Computed values

When TlZn3PS3 (space group R3m) is calculated with r2SCAN+rVV10, the ρ_calc is 5.13 g/cm3, the energy above the convex hull of competing phases is 138 meV/atom and the cohesive energy is 3.13 eV atom⁻¹.
We ran r2SCAN+rVV10 on SnB2H8 (space group C2, no. 5) and found that its ρ_calc is 2.36 g/cm3 and its cohesive energy is 3.12 eV atom⁻¹.
We ran r2SCAN on Ru2BP (space group Pmn21, no. 31) and found that its ρ_calc is 8.66 g/cm3, its energy above the convex hull of competing phases is 213 meV/atom, its cohesive energy is 5.82 eV atom⁻¹ and its DOS at the Fermi level is 0.67 per eV per atom.
When Zn2CdSe3 (space group Cc, no. 9) (NSP calculation) is calculated with r2SCAN+rVV10, the ρ_calc is 5.48 g/cm3 and the cohesive energy is 2.92 eV atom⁻¹.
We ran r2SCAN+U+rVV10 on Mn3Cl5 (space group P-3m1, no. 164) and found that its ρ_calc is 3.14 g/cm3 and its energy above the convex hull of competing phases is 55 meV/atom.
We ran r2SCAN on Os2BaRb2O7 (space group I4/mmm, no. 139) and found that its ρ_calc is 7.60 g/cm3 and its cohesive energy is 5.02 eV atom⁻¹.
When PdBr2 (space group I41/a, no. 88) (NSP calculation) is calculated with r2SCAN+rVV10, the ρ_calc is 5.78 g/cm3 and the cohesive energy is 2.87 eV atom⁻¹. Experimentally, PdBr2 (P21/c) has a cohesive energy of 2.47 eV per atom (heats of formation). Experimentally, PdBr2 (amorphous) has a density of 5.173 g/cm³ (288 K).
When Ho2O3 (space group R-3c, no. 167) is calculated with optB86b-vdW, the ρ_calc is 8.80 g/cm3. In experiments on Ho2O3 (cubic, Ia-3), the density is 8.41 g/cm³ (theoretical density).
When FeNb4Ge (space group P4/mcc, no. 124) is calculated with r2SCAN, the ρ_calc is 8.36 g/cm3, the energy above the convex hull of competing phases is 92 meV/atom, the cohesive energy is 5.89 eV atom⁻¹ and the DOS at the Fermi level is 0.88 per eV per atom.
When Ir6Mn6Ta (space group Cmmm, no. 65) is calculated with r2SCAN, the ρ_calc is 14.88 g/cm3, the energy above the convex hull of competing phases is 29 meV/atom and the DOS at the Fermi level is 0.50 per eV per atom.
When Ga2Tc2MoGe4 (space group I4mm, no. 107) is calculated with r2SCAN, the ρ_calc is 9.13 g/cm3, the energy above the convex hull of competing phases is 26 meV/atom, the cohesive energy is 4.57 eV atom⁻¹ and the DOS at the Fermi level is 0.11 per eV per atom.
We ran r2SCAN+rVV10 on KBiS2 (space group R-3m) and found that its ρ_calc is 4.83 g/cm3, its energy above the convex hull of competing phases is -74 meV/atom and its cohesive energy is 3.36 eV atom⁻¹.